* gaseous MnCp(CO)(NH3)⁻, quartet, in loosely held pieces, anion of: ammine(carbonyl)(cyclopentadienyl)manganese: ωB97X-D3(BJ) shortest Mn-C distance 1.777 Å, Mn-N distance 4.009 Å